[r2SCAN+rVV10] O adatom on clean Ni(111), 1.20/nm² coverage: shortest bond length between an O atom of the adsorbate and an Ni atom of the surface = 1.82 Å